Computed values

| Compound | Space group | System | Method | Result |
|---|---|---|---|---|
| NbW2Si6 (001) surface | Fmmm | film thickness 13.7 Å | DFT-PBEsol | surface formation energy 2.54 J/m^2 |
| NbWReS6 | Cm | two-dimensional crystal, 1 ML | DFT (LDA) | calculated electronic band gap 1.39 eV |